{"formula": "unmodified copper (111)", "case": "ordered monolayer of the carboxylic acid C3H6O2 (R-COOH → RCOO* + ½ H2, R = ethyl), grafting density 4.55 molecules/nm², 1 per simulation cell", "xc": "rev-vdW-DF2", "remark": "not checked against measurements", "energy change per molecule on reaction of the gas with the uncoated surface (negative if energy is released) [eV]": -0.75, "reaction energy per unit area relative to the uncoated surface and gas-phase molecules (negative = favorable) [eV/nm²]": -3.4, "Φ_bare [eV]": 5.06}
{"formula": "bare monoclinic HfO2(-111)", "case": "ordered monolayer of the carboxylic acid C9H18O2 (R-COOH → RCOO* + H*, R = octyl, H* on a surface anion), 4.58 molecules per nm², 2 per cell", "xc": "rev-vdW-DF2", "remark": "not checked against measurements", "energy change per molecule on reaction of the gas with the uncoated surface (negative if energy is released) [eV]": -2.62, "reaction energy per unit area relative to the uncoated surface and gas-phase molecules (negative = favorable) [eV/nm²]": -12.0}
{"formula": "unmodified molybdenum (110)", "case": "ordered monolayer of the amine C18H39N (R-NH2 → RNH2*, R = octadecyl), grafting density 3.58 molecules/nm², 1 per simulation cell", "xc": "optB88-vdW on rev-vdW-DF2 geometries", "remark": "not checked against measurements", "energy change per molecule on reaction of the gas with the uncoated surface (negative if energy is released) [eV]": -3.26}
{"formula": "α-Al2O3 (surface orientation (0001), no adsorbates)", "case": "ordered monolayer of the carboxylic acid C5H10O2 (R-COOH → RCOO* + H*, R = butyl, H* on a surface anion), grafting density 5.11 molecules/nm², 1 per simulation cell", "xc": "BEEF-vdW on rev-vdW-DF2 geometries", "remark": "not checked against measurements", "energy change per molecule on reaction of the gas with the uncoated surface (negative if energy is released) [eV]": -2.17}
{"formula": "unmodified ruthenium (0001)", "case": "ordered monolayer of the phosphonic acid C6H7O3P (R-PO(OH)2 → RPO3* + H2, R = phenyl), grafting density 3.97 molecules/nm², 2 per simulation cell", "xc": "optB88-vdW on rev-vdW-DF2 geometries", "remark": "not checked against measurements", "energy change per molecule on reaction of the gas with the uncoated surface (negative if energy is released) [eV]": -2.52}